First-principles data

## aqueous half-reaction [Cu(C4H13N3)(H2O)2]²⁺ + e⁻ ⇌ [Cu(C4H13N3)(H2O)]⁺ + H2O, ligand, in any protonation state: diethylenetriamine
r2SCAN-D4/SMD//B3LYP-D4 with no outer waters and a literature proton hydration energy results
remark: the same calculation in ωB97M-V/SMD missed its lab check; the method's mean absolute error on like measurements is 0.26 V
standard reduction potential vs. SHE: -0.42 V

## bimolecular gas-phase abstraction step SiCl₃ + SiHCl₃ → SiCl₄ + SiHCl₂
ωB97M-V//ωB97X-D3(BJ) results
remark: this method missed its lab check on activation energies
activation enthalpy at 298 K relative to the separated reactants on the doublet surface: 75.1 kJ/mol

## α-In₂Se₃ monolayer, at +1% biaxial strain, in a form that is polar, but stacked as AbBaC, on the polar form's lattice
r2SCAN+rVV10 results
remark: not checked against measurements
energy difference ΔE with respect to the polar phase: 5.86 meV per 5-atom cell

## OH- and NH-terminated β-Si₃N₄(0001) (6.0 OH/nm², 6.0 NH/nm²), reaction N-H* + Mo(NMe2)4 → N-Mo(NMe2)3* + HNMe2 (Mo(NMe2)4 = tetrakis(dimethylamido)molybdenum), 1.50 nm² slab cell, gas phase at 10 Pa
transition-state theory on r2SCAN+rVV10 results
remark: this method missed its lab check on sticking probabilities; a higher saddle may lie on the way; a structure isn't fully relaxed; an unconfirmed saddle; its electronic state is in doubt; other bonds change too; the product isn't quite the equation's; the slab has a lower form; with estimated vibrations
log10 of the net rate per site in s⁻¹ at 150 °C, for this reaction in the absence of competing ones: -9.2
log10 of the net rate per site in s⁻¹ at 250 °C, for this reaction in the absence of competing ones: -8.2
log10 of the net rate per site in s⁻¹ at 350 °C, for this reaction in the absence of competing ones: -7.5
log10 of the net rate per site in s⁻¹ at 450 °C, for this reaction in the absence of competing ones: -7.0

## amorphous Ga₂O₃, Ga atom (neighbours O at 1.81, 1.84, 1.85 and 1.87 Å; nearest metal Ga at 2.76 Å; 4.87 Å from the defect) at an O vacancy (charge +1; the missing O was bonded to 2 Ga; nearest metals Ga at 1.9 Å, Ga at 2.9 Å, Ga at 3.1 Å, Ga at 3.4 Å and Ga at 3.5 Å)
r2SCAN results
remark: a learned potential made the glass; this form is never the stable one in HSE06
s-like net spin within the atom's PAW radius: 0.001 electrons
p-orbital spin population in the atom's PAW sphere: 0.001 electrons
on-site d spin population (PAW sphere): 0.001 electrons

## isolated Y⁰–Ru⁰ atom pair, ΔE = E_pair − ΣE_atom, lowest electronic state identified
scalar-relativistic CCSD(T) results
remark: not checked against measurements; less sure, as one determinant describes the pair poorly
interatomic potential at 1.6 Å: 3.438 eV
interatomic potential at 1.8 Å: -2.304 eV
interatomic potential at 2 Å: -3.583 eV

## splitting of adsorbed Ta(CH₃)(NH₂)Cl₂ into adsorbed Ta(CH₃)(NH)Cl₂ and one hydrogen adatom on the nitrogen-terminated (10-11) plane of epsilon-phase TaN
rev-vdW-DF2 results
transition-state N–H bond length for the bond being broken: 1.39 Å
magnitude of the imaginary frequency at the transition state in the rigid-slab approximation: 1498 cm^-1
net charge on the adsorbate at the saddle point (Bader partitioning): -0.36 e
ZPE difference between transition state and initial state: -0.14 eV

## a-InGaZnO₄ (cooling rate 270 K/ps), Zn atom (bonded to 4 O at 1.88 to 2.07 Å), pristine structure from quench run 4
LAK on r2SCAN geometries results
remark: such values missed their lab check; a learned potential made the glass
electric quadrupole interaction constant C_Q(⁶⁷Zn): -25.7 MHz

## anatase TiO2 [I41/amd], interstitial Pd, in the growth that favours it most, with chemical potentials relative to the elements of 0 eV for Pd
r2SCAN with HSE06 band edges results
remark: a lower state may be missing; not checked against measurements
defect formation energy ΔHD,q (q = +3, EF = EV): -4.19 eV
defect formation energy ΔHD,q (q = +2, EF = EV): -3.12 eV
defect formation energy ΔHD,q (q = +1, EF = EV): -0.23 eV
defect formation energy ΔHD,q (q = 0, EF = EV): 2.98 eV
formation energy with the Fermi level at midgap: 0.51 eV

## a-InGaZnO (In:Ga:Zn = 5:1:6), O atom (bonded to 1 Ga and 3 Zn; 2.71 Å from the defect) at an O vacancy holding one H (charge -1; as H on metal; the missing O was bonded to 1 In, 1 Ga and 1 Zn; nearest metals Ga at 1.8 Å, Zn at 2.1 Å, In at 2.7 Å, In at 3.0 Å and Zn at 3.0 Å)
HSE06 on r2SCAN geometries results
remark: such values missed their lab check; a learned potential made the glass; it may ionize in a larger cell; metals trap two of the electrons, and in HSE06 such forms are almost never as stable as charge +1; includes a lasting rearrangement of the glass
¹⁷O quadrupole coupling C_Q (eQV_zz/h): -3.34 MHz

## gas-phase dissociation Te(NMe2)2⁻ → Te(NMe2) + NMe2⁻
ωB97M-V//ωB97X-D3(BJ) results
remark: not checked against measurements
dissociation energy D_0: 1.66 eV

## a-InGaZnO (In:Ga:Zn = 1:2:1), In atom (bonded to 4 O; to 6 O without the defect; 2.52 Å from the defect) at an O vacancy holding one H (charge +1; as H on metal; the missing O was bonded to 3 In and 1 Ga; nearest metals In at 1.9 Å, In at 2.5 Å, In at 2.6 Å, Ga at 2.7 Å and Zn at 3.0 Å)
HSE06 on r2SCAN geometries results
remark: such values missed their lab check, which had only other elements; a learned potential made the glass; includes a lasting rearrangement of the glass
C_Q (e²qQ/h) of ¹¹⁵In: -173 MHz

## gaseous AlMe2(dmae), name: (2-dimethylaminoethoxo)dimethylaluminium
ωB97M-V without VV10//ωB97X-D3(BJ) results
permanent dipole moment: 5.08 D

## rs-Al₀.₇₅Sc₀.₂₅N with 4.17 cation% Gd, zero pressure, one Al₃₄Sc₁₂Gd₂N₄₈ SQS
r2SCAN+rVV10 results
remark: not checked against measurements
cell length a: 4.223 Å

## Σ19 (116)[1-10] symmetric tilt grain boundary in rock-salt MgO
HSE06 results
remark: not checked against measurements
work of separation (W_sep): 1.03 J m-2

## the aqueous cleavage of the Si-O bond of SiF3-OSiH3 (a cluster model of SiO2) by water (helped by H3PO4), 3 further explicit waters, etchant at 1 mol/L, associative path
LC-ωPBE-D3(BJ)/SMD//B3LYP-D4 results
remark: this method missed its lab check; in ωB97M-V/SMD it lies below a neighboring minimum, so is no barrier from that side
free energy of the hydrogen-transfer transition state TS2 with respect to the isolated reactants at 25 °C: 11.3 kJ/mol
relative Gibbs energy of the third transition state (hydrogen transfer, 25 °C, separated reactants = 0): 19.4 kJ/mol